Computed values

The reaction O-H* + ZnEt2 → O-ZnEt* + C2H6 (ZnEt2 = diethylzinc) at a full inhibitor layer of (dimethylamino)trimethylsilane (bound by SiMe3(NMe2) + H* → SiC3H9* + C2H7N; 2.5 per nm²), less one molecule per cell, on amorphous HfO$_2$ with 6.7 OH/nm² (1.19 nm² slab cell, gas phase at 10 Pa) was studied in transition-state theory on optB88-vdW//r2SCAN+rVV10 (remark: not checked against measurements; one patch of a glass that a learned potential made; with estimated vibrations), where its log10 of the net rate per site in s⁻¹, ignoring competing reactions (150 °C) equals 4.4, its log10 of the net rate per site in s⁻¹, ignoring competing reactions (250 °C) equals 4.3 and its log10 of the net rate per site in s⁻¹, ignoring competing reactions (350 °C) equals 4.2.